{"formula": "pristine Ru(0001) compared to a-SiO2 with a surface OH density of 4.1 per nm²", "case": "initial uptake of bis(ethylcyclopentadienyl)ruthenium after the inhibitor bis(dimethylamino)dimethylsilane (100 Pa; a layer with a one-molecule gap in each cell wherever it stays), 10 Pa precursor partial pressure", "xc": "transition-state theory on r²SCAN+rVV10 (no better than guessing on published processes)", "remark": "this method missed its lab check on sticking probabilities; first steps on ideal surfaces, not a film's selectivity; one patch of a glass that a learned potential made; the slab has a lower form; this approach missed its lab check on selectivity; uptake on Ru(0001) may be too high; uptake on SiO2 may be too high", "log10 of the Ru(0001)/SiO2 uptake rate ratio at 150 °C": 27.9, "log10 of the Ru(0001)/SiO2 uptake rate ratio at 250 °C": 23.3, "log10 of the Ru(0001)/SiO2 uptake rate ratio at 350 °C": 19.9}